DFT results

Task: estimate the rev-vdW-DF2 result for Sc(MeCp)3 adsorbed on Al/Sc-terminated Al3Sc(111) precovered with 3.4 C2H5 per nm² (2.03 nm² cell) (remark: the surface itself rearranges; the layer rearranges into a higher form than its reference, and a lower one may exist).
Answer: shortest adsorbate-to-substrate C–Sc bond distance 2.52 Å, r_max(Sc–C), adsorbate-internal bonds 2.55 Å and maximum C–C bond distance in the adsorbate 1.50 Å